Calculated properties

formula  symmetry  functional  atomic volume [Å^3/atom]
rhombohedral CaPbTl2Se2Cl2  R3m  rev-vdW-DF2  30.4